Computed values

Compound & Symmetry & System & lab value & Functional & Remark & Result \\
\hline
CuNiMnO4 & P4322 & - & - & r²SCAN+U with independent particles and r²SCAN+U's gap & - & spread of the absorption onset energy E$_{onset}$ between polarisations 0.13 eV; IPA optical dielectric constant 8.66; abs. coeff. (589 nm) 12.04 per μm; photovoltaic efficiency limit for an absorber thickness of 30 nm 4.72 % \\
Ge$_{5}$Te$_{6}$ & R-3m & - & - & G0W0@HSE06 with spin-orbit coupling & - & E$_{inv}$ (G0W0, negative for inverted bands) -0.39 eV; energy margin of the topological classification (G0W0) 0.39 eV \\
Sc$_{3}$SnO & P4/mbm & - & - & the Boltzmann equation for a metal (r²SCAN, scaled by Ziman's formula, with PBEsol's spin-orbit correction) & - & electrical resistivity due to phonon scattering at 77 K in the Ziman approximation, using r2SCAN with any correction for spin-orbit interaction 9.05 μΩ-cm \\
ZnAl$_{2}$GeN$_{4}$ & I-42m & - & - & Boltzmann equation in r²SCAN & - & coherence fraction κ$_{C}$/(κ$_{P}$ + κ$_{C}$) at 300 K from r2SCAN BTE calculations 0.23 %; anisotropy factor κ$_{lat}$(max)/κ$_{lat}$(min) at T = 300 K from the BTE with the r2SCAN meta-GGA 1.11; κ$_{lat}$ along the lowest-conductivity axis (T = 300 K, BTE, r²SCAN) 73.56 W/(m·K); mean relative phonon linewidth at 300 K (BTE, r2SCAN) 0.43 %; isotropic average of the lattice thermal conductivity at 300 K at the r2SCAN level 79.04 W/(m·K) \\
Ba$_{3}$GaSbO$_{7}$ & I4mm & - & - & HSE06 hybrid DFT & - & theoretical E$_{g}$ (direct) 3.28 eV; density 6.61 g/cm3; energy relative to the most stable decomposition products 50 meV per atom \\
FeIn$_{3}$ & P4$_{2}$/mnm & - & - & r2SCAN meta-GGA & - & net spin moment 0.50 Bohr magnetons per atom \\
GaGeTe$_{3}$ & P-31m & - & - & r2SCAN meta-GGA & - & ion-clamped dielectric constant (r²SCAN) 13.93 \\
Al$_{4}$GeO$_{8}$ & C2/m & - & Al4GeO8 (phase not stated): density = 3.63 g/cm³ & r2SCAN meta-GGA & - & density 3.99 g/cm3; energy relative to the most stable decomposition products 16 meV per atom; cohesive energy 6.11 eV/atom \\
triclinic copper(II) metavanadate & - & - & - & r²SCAN+U+rVV10 & - & ΔH$_{f}$ -1.98 eV/atom \\
Ba$_{3}$La$_{4}$O$_{9}$ & R3 & - & - & ensemble Monte Carlo (on r²SCAN's valleys corrected by HSE06) & - & Monte Carlo electron mobility along the field 43 cm²/(V s); mean electron energy ⟨E⟩ (F = 20 kV/cm) 0.044 eV; electron ⟨v⟩ over the first 50 nm travelled at F = 20 kV/cm 0.08 10⁷ cm/s; drift velocity of electrons in an electric field of 20 kV/cm 0.0834 10⁷ cm/s \\
MgTiIn2 & P4/mmm & - & - & r²SCAN+rVV10, from the optical spectrum & - & intraband plasma frequency 3.50 eV \\
wurtzite GaN & P63mc & - & - & Meep, on r²SCAN with the gap of HSE06 & - & efficiency of one zone of a flat lens at a wavelength of 532 nm 45.4 % \\
MgSnAsP & Cc & temperature: 600, bands: hse06, carriers: electrons, doping: 19 & - & r²SCAN's bands fitted to HSE06's (with spin-orbit coupling) & - & HSE06 band gap of the underlying bands, including spin–orbit coupling 1.69 eV \\
Ti$_{3}$N$_{2}$ & R-3c & - & - & r2SCAN meta-GGA & - & density 5.12 g/cm3; energy relative to the most stable decomposition products 55 meV per atom; cohesive energy 6.35 eV/atom; DOS(E$_{F}$) 0.39 per eV per atom \\
trigonal dilithium hexafluorozirconate & - & - & - & r²SCAN+D4 & - & density 3.72 g/cm3; energy relative to the most stable decomposition products -8 meV per atom \\
Mg$_{2}$In$_{2}$SeS$_{4}$ & P-3m1 & - & - & Boltzmann equation in r²SCAN+rVV10 & - & coherence fraction κ$_{C}$/(κ$_{P}$ + κ$_{C}$) at 300 K from r2SCAN BTE calculations 2.46 %; lattice thermal conductivity anisotropy κ$_{max}$/κ$_{min}$ at 300 K (dispersion-corrected r2SCAN) 5.69; κ$_{lat}$ along the lowest-conductivity axis (T = 300 K, BTE, r²SCAN) 1.59 W/(m·K); mean fractional phonon linewidth ⟨Γ/ω⟩ at T = 300 K from vdW-corrected r²SCAN 2.3 %; average lattice thermal conductivity at 300 K from the Boltzmann transport equation with r2SCAN 6.55 W/(m·K) \\
calcium monoaluminate(100) & Fd-3m & - & - & r2SCAN meta-GGA & - & E$_{vac}$ − E$_{VBM}$ 5.41 eV \\
LiNb3O8 & P21/c & - & - & r2SCAN meta-GGA & - & r2SCAN-BTE phonon thermal conductivity at 300 K, maximised over all directions 3.41 W/(m·K) \\
BiGaTeO$_{6}$ & P-31c & - & - & r²SCAN, of the electrons alone, at long wavelengths & - & n$_{max}$ − n$_{min}$ 0.011; refractive index n 2.158 \\
MgBeSn$_{2}$P$_{4}$ & I-4 & - & - & HSE06+D3 & - & theoretical E$_{g}$ (direct) 1.89 eV; density 3.84 g/cm3; energy relative to the most stable decomposition products 41 meV per atom \\
YCu$_{2}$Te$_{3}$ & C2/m & - & - & Boltzmann equation in r²SCAN & without scattering by electrons & anisotropy factor κ$_{lat}$(max)/κ$_{lat}$(min) at T = 300 K from the BTE with the r2SCAN meta-GGA 2.60; κ$_{lat}$ along the lowest-conductivity axis (T = 300 K, BTE, r²SCAN) 0.77 W/(m·K); isotropic average of the lattice thermal conductivity at 300 K at the r2SCAN level 1.36 W/(m·K) \\
AgHg$_{2}$InS$_{4}$ & Pmn2$_{1}$ & - & - & r2SCAN meta-GGA & - & net spin moment 0.00 Bohr magnetons per atom \\
La$_{5}$AsTe$_{4}$ & Immm & - & - & r2SCAN meta-GGA & - & r2SCAN electron-phonon resistivity at 300 K in the lowest-resistivity direction 26.18 μΩ-cm; ratio of the largest to the smallest principal resistivity calculated with r2SCAN 1.09; ρ$_{ph}$(77 K) from Ziman's formula with r2SCAN 5.77 μΩ-cm; r2SCAN phonon-limited TCR at 300 K 0.344 % per K; Drude momentum relaxation time at T = 300 K calculated with r²SCAN 9.2 fs; r2SCAN plasma frequency 4.39 eV \\
ScBr$_{2}$Cl & C2/m & - & - & HSE06+D3 & - & mean atomic volume 28.2 Å³ per atom \\